DFT results

CaZrIr4Si4 (P4/mmm) was studied in r2SCAN, where its plasma frequency equals 3.31 eV, its rms Fermi velocity equals 5.49 ×10⁵ m/s, its resistivity times mean free path equals 26.3 ×10⁻¹⁶ Ω m², its lowest plasma frequency equals 3.24 eV, its highest plasma frequency equals 3.35 eV and its resistivity times mean free path along best axis equals 26.1 ×10⁻¹⁶ Ω m².